First-principles data

Task: estimate the HSE06 on r²SCAN geometries result for an O atom (bonded to 1 In and 3 Ga; to 1 In and 2 Ga without the defect; 2.87 Å from the defect) at an O vacancy (charge +2; the missing O was bonded to 2 In and 2 Ga; nearest metals Ga at 2.0 Å, Ga at 2.3 Å, In at 2.5 Å, In at 2.5 Å and Ga at 3.0 Å) in amorphous InGaZnO4 generated with a cooling rate of 3 K/ps (remark: such values missed their lab check; a learned potential made the glass).
Answer: ¹⁷O NMR quadrupolar coupling parameter C_Q -3.12 MHz

Q: What does r2SCAN give for an O atom (bonded to 1 In, 1 Ga and 2 Zn; 3.41 Å from the defect) at interstitial H (charge -1; as a hydroxyl; nearest metals Zn at 2.5 Å, Zn at 2.5 Å, Zn at 2.6 Å, Ga at 2.7 Å and In at 2.8 Å) in amorphous In-Ga-Zn-O (In:Ga:Zn = 1:1:2) (remark: such values missed their lab check; a learned potential made the glass; metals trap two of the electrons, and in HSE06 such forms are almost never as stable as charge +1; includes a lasting rearrangement of the glass)?
A: The ¹⁷O NMR quadrupolar coupling parameter C_Q is 3.81 MHz and the EFG asymmetry parameter η is 0.56.

Task: estimate the r²SCAN with semicore states result for an O atom (bonded to 3 Ga at 1.88 to 1.95 Å) in amorphous gallium-zinc oxide (2:1 Ga:Zn) (non-defective cell, melt-quench realization 1) (remark: such values missed their lab check; a learned potential made the glass).
Answer: ¹⁷O NMR quadrupolar coupling parameter C_Q 6.76 MHz

Task: estimate the r2SCAN result for an O atom (bonded to 1 In and 3 Zn at 1.98 to 2.20 Å) in amorphous In-Ga-Zn-O (In:Ga:Zn = 3:1:2) (non-defective cell, melt-quench realization 3) (remark: such values missed their lab check; a learned potential made the glass).
Answer: ¹⁷O NMR quadrupolar coupling parameter C_Q -3.17 MHz and EFG asymmetry parameter η 0.79

Task: estimate the r2SCAN result for an O atom (bonded to 3 Ga at 1.83 to 1.97 Å) in amorphous indium-gallium oxide (1:5 In:Ga) (non-defective cell, melt-quench realization 1) (remark: such values missed their lab check; a learned potential made the glass).
Answer: ¹⁷O NMR quadrupolar coupling parameter C_Q 5.50 MHz and EFG asymmetry parameter η 0.55

Q: What does LAK on r²SCAN geometries give for an O atom (bonded to 4 In at 2.08 to 2.54 Å) in In2O3 (amorphous) (non-defective cell, melt-quench realization 3) (remark: such values missed their lab check; a learned potential made the glass)?
A: The ¹⁷O NMR quadrupolar coupling parameter C_Q is 3.13 MHz.

Task: estimate the r²SCAN with semicore states result for an O atom (bonded to 1 Ga and 2 Zn at 1.82 to 1.96 Å) in amorphous gallium-zinc oxide (1:2 Ga:Zn) (non-defective cell, melt-quench realization 1) (remark: such values missed their lab check; a learned potential made the glass).
Answer: ¹⁷O NMR quadrupolar coupling parameter C_Q 4.53 MHz

Task: estimate the r2SCAN result for an O atom (bonded to 2 In, 1 Ga and 1 Zn; 2.91 Å from the defect) at an O vacancy holding one H (charge -1; as H on metal; the missing O was bonded to 1 In, 1 Ga and 1 Zn; nearest metals Zn at 1.5 Å, Ga at 1.6 Å, In at 2.4 Å, Ga at 3.1 Å and Zn at 3.3 Å) in amorphous In-Ga-Zn-O (In:Ga:Zn = 1:3:2) (remark: such values missed their lab check; a learned potential made the glass; the structure isn't a minimum in HSE06; metals trap two of the electrons, and in HSE06 such forms are almost never as stable as charge +1).
Answer: ¹⁷O NMR quadrupolar coupling parameter C_Q 2.49 MHz and EFG asymmetry parameter η 0.82

Q: What does HSE06 on r²SCAN geometries give for an O atom (bonded to 1 In and 2 Ga at 1.85 to 2.24 Å) in amorphous In-Ga-Zn-O (In:Ga:Zn = 2:1:1) (non-defective cell, melt-quench realization 6) (remark: such values missed their lab check; a learned potential made the glass)?
A: The ¹⁷O NMR quadrupolar coupling parameter C_Q is 5.67 MHz.

Q: What does r2SCAN give for an O atom (bonded to 4 In at 2.12 to 2.42 Å) in amorphous indium-gallium oxide (1:1 In:Ga) (non-defective cell, melt-quench realization 4) (remark: such values missed their lab check; a learned potential made the glass)?
A: The ¹⁷O NMR quadrupolar coupling parameter C_Q is 1.82 MHz and the EFG asymmetry parameter η is 0.27.

Q: What does HSE06 on r²SCAN geometries give for an O atom (bonded to 2 In and 2 Ga at 1.88 to 2.54 Å) in amorphous In-Ga-Zn-O (In:Ga:Zn = 2:2:1) (non-defective cell, melt-quench realization 8) (remark: such values missed their lab check; a learned potential made the glass)?
A: The ¹⁷O NMR quadrupolar coupling parameter C_Q is 4.34 MHz.

Q: What does LAK on r²SCAN geometries give for an O atom (bonded to 4 In; 3.59 Å from the defect) at interstitial H (charge +1; as a hydroxyl; nearest metals In at 2.6 Å, In at 2.6 Å, In at 2.7 Å, In at 2.8 Å and In at 2.8 Å) in amorphous indium-zinc oxide (1:1 In:Zn) (remark: such values missed their lab check; a learned potential made the glass; includes a lasting rearrangement of the glass)?
A: The ¹⁷O NMR quadrupolar coupling parameter C_Q is -1.23 MHz.